DFT results

crystal & space group & system & functional & remark & result \\
\hline
cubic ReO3 & Pm-3m & r2SCAN structure & LAK & - & ρ₀ × λ, isotropic constant electron mean free path 12.9 ×10⁻¹⁶ Ω m² \\
V2CAs MAX phase & - & relaxed using the r2SCAN functional & r2SCAN+SOC & - & ρ₀λ product along a (constant mean free path approximation) 13.5 ×10⁻¹⁶ Ω m²; resistivity–mean free path product for transport along c, constant-λ approximation 9.10 ×10⁻¹⁶ Ω m²; resistivity-mean free path product ρλ in the constant-λ approximation (from the orientationally averaged conductivity) 11.6 ×10⁻¹⁶ Ω m² \\
Ta5Sb4 & I4/m & r2SCAN structure & LAK & - & ρ₀λ product along a (constant mean free path approximation) 29.4 ×10⁻¹⁶ Ω m²; resistivity–mean free path product for transport along c, constant-λ approximation 20.9 ×10⁻¹⁶ Ω m²; resistivity-mean free path product ρλ in the constant-λ approximation (from the orientationally averaged conductivity) 25.9 ×10⁻¹⁶ Ω m² \\
CsCl-type TiRe & - & relaxed using the r2SCAN functional & LAK & - & ρ₀ × λ, isotropic constant electron mean free path 6.19 ×10⁻¹⁶ Ω m² \\
NiPd2Te2 & Ibam & r2SCAN structure, axes c < a < b & r2SCAN+SOC & - & ρ₀λ product along a (constant mean free path approximation) 18.8 ×10⁻¹⁶ Ω m²; b-axis ρ₀λ figure of merit in the constant-mean-free-path approximation 17.6 ×10⁻¹⁶ Ω m²; resistivity–mean free path product for transport along c, constant-λ approximation 19.7 ×10⁻¹⁶ Ω m²; resistivity-mean free path product ρλ in the constant-λ approximation (from the orientationally averaged conductivity) 18.7 ×10⁻¹⁶ Ω m² \\
rammelsbergite (nickel diarsenide) & Pnnm & crystal structure from r2SCAN, cell edges c, a, b in order of increasing length & r²SCAN & - & ρ₀λ product along a (constant mean free path approximation) 17.9 ×10⁻¹⁶ Ω m²; b-axis ρ₀λ figure of merit in the constant-mean-free-path approximation 17.8 ×10⁻¹⁶ Ω m²; resistivity–mean free path product for transport along c, constant-λ approximation 14.5 ×10⁻¹⁶ Ω m²; resistivity-mean free path product ρλ in the constant-λ approximation (from the orientationally averaged conductivity) 16.6 ×10⁻¹⁶ Ω m² \\
CaNiGa2 & Cmcm & r²SCAN meta-GGA geometry, axes labelled b, c, a from longest to shortest & r²SCAN & - & ρ₀λ product along a (constant mean free path approximation) 12.0 ×10⁻¹⁶ Ω m²; b-axis ρ₀λ figure of merit in the constant-mean-free-path approximation 18.9 ×10⁻¹⁶ Ω m²; resistivity–mean free path product for transport along c, constant-λ approximation 10.1 ×10⁻¹⁶ Ω m²; resistivity-mean free path product ρλ in the constant-λ approximation (from the orientationally averaged conductivity) 12.8 ×10⁻¹⁶ Ω m² \\
La2B3Cl & P-6m2 & relaxed using the r2SCAN functional & r2SCAN+SOC & - & ρ₀λ product along a (constant mean free path approximation) 46.4 ×10⁻¹⁶ Ω m²; resistivity–mean free path product for transport along c, constant-λ approximation 34.2 ×10⁻¹⁶ Ω m²; resistivity-mean free path product ρλ in the constant-λ approximation (from the orientationally averaged conductivity) 41.5 ×10⁻¹⁶ Ω m² \\
Al8Mo3 & C2/m & r²SCAN geometry, b < a < c setting & LAK & its Fermi surface is small, so slight doping could change this greatly; it has a gap, or nearly one, in some functional, so may be no metal & resistivity-mean free path product ρλ in the constant-λ approximation (from the orientationally averaged conductivity) 492 ×10⁻¹⁶ Ω m² \\
dizirconium silicide (Zr2Si) & I4/mcm & - & r2SCAN+SOC & not checked against measurements & ρ₀λ product along a (constant mean free path approximation) 28.6 ×10⁻¹⁶ Ω m²; resistivity–mean free path product for transport along c, constant-λ approximation 11.8 ×10⁻¹⁶ Ω m²; ρλ averaged over directions at constant λ 19.4 ×10⁻¹⁶ Ω m² \\
rocksalt yttrium monosulphide & - & - & PBEsol & not checked against measurements & ρ₀ × λ, isotropic constant electron mean free path 9.72 ×10⁻¹⁶ Ω m² \\
B2 PdBe & Pm-3m & relaxed using the r2SCAN functional & r²SCAN & the lattice has imaginary phonons at 295 K in one or more functionals & ρ₀ × λ, isotropic constant electron mean free path 7.97 ×10⁻¹⁶ Ω m² \\
PtSn4 & Ccce & crystal structure from r2SCAN, cell edges c, a, b in order of increasing length & r²SCAN & - & ρ₀λ product along a (constant mean free path approximation) 27.1 ×10⁻¹⁶ Ω m²; b-axis ρ₀λ figure of merit in the constant-mean-free-path approximation 25.2 ×10⁻¹⁶ Ω m²; resistivity–mean free path product for transport along c, constant-λ approximation 23.3 ×10⁻¹⁶ Ω m²; resistivity-mean free path product ρλ in the constant-λ approximation (from the orientationally averaged conductivity) 25.1 ×10⁻¹⁶ Ω m² \\
orthorhombic OsB2 & Pmmn & r2SCAN structure, axes a < c < b & r2SCAN+SOC & - & ρ₀λ product along a (constant mean free path approximation) 19.2 ×10⁻¹⁶ Ω m²; b-axis ρ₀λ figure of merit in the constant-mean-free-path approximation 13.6 ×10⁻¹⁶ Ω m²; resistivity–mean free path product for transport along c, constant-λ approximation 16.8 ×10⁻¹⁶ Ω m²; resistivity-mean free path product ρλ in the constant-λ approximation (from the orientationally averaged conductivity) 16.2 ×10⁻¹⁶ Ω m² \\
Sc2Os5B4 & Pbam & crystal structure from r2SCAN, cell edges c, a, b in order of increasing length & HSE06 & its Fermi surface is small, so slight doping could change this greatly & ρ₀λ product along a (constant mean free path approximation) 347 ×10⁻¹⁶ Ω m²; b-axis ρ₀λ figure of merit in the constant-mean-free-path approximation 108 ×10⁻¹⁶ Ω m²; resistivity–mean free path product for transport along c, constant-λ approximation 151 ×10⁻¹⁶ Ω m²; resistivity-mean free path product ρλ in the constant-λ approximation (from the orientationally averaged conductivity) 160 ×10⁻¹⁶ Ω m² \\
tetragonal Mo5Si3 & I4/mcm & r2SCAN structure & LAK & - & ρ₀λ product along a (constant mean free path approximation) 15.3 ×10⁻¹⁶ Ω m²; resistivity–mean free path product for transport along c, constant-λ approximation 18.5 ×10⁻¹⁶ Ω m²; resistivity-mean free path product ρλ in the constant-λ approximation (from the orientationally averaged conductivity) 16.2 ×10⁻¹⁶ Ω m² \\